First-principles data

Q: What does PET-OMat-S+D3(BJ) (machine-learned potential) give for NaTaN2 in R-3m?
A: The atomic volume is 12 Å3/atom.

Task: estimate the PW91 result for fcc gold ((001) biaxial strain, ε = -2%) (remark: doubtful).
Answer: E(ε) − E(0) 2.449 meV/atom

Task: estimate the DFT (PBEsol) result for indium antimonide-I.
Answer: lattice parameter along the a axis 6.523 Å, crystallographic density D<sub>x</sub> 5.661 g/cm^3, mean nearest-neighbor separation 2.825 Å and mean interatomic distance between indium and its 4 nearest neighbouring atoms 2.825 Å
In experiments on it, a = 6.48 Å (300 K) and the density is 5780 kg/m³ (zincblende, 298 K).

Task: estimate the DFT (PBEsol) result for CuAu-ordered GaInSb<sub>2</sub> in P-4m2.
Answer: G<sub>VRH</sub> 24.24 GPa, E<sub>VRH</sub> 61.99 GPa, highest Gamma-point phonon wavenumber of the calculated cell 201.8 cm⁻¹, energy of mixing ΔE<sub>mix</sub> (reference states: GaSb and InSb, both in space group F-43m) 15.30 meV/atom, Voigt-Reuss-Hill Poisson ratio ν<sub>VRH</sub> 0.279 and speed of sound (longitudinal, polycrystalline) 3.745 km s⁻¹